Computed values

Within HSE06 hybrid DFT, Sr2YAgSe4 (space group P2/m) is found to have a computed band gap Eg of 1.65 eV.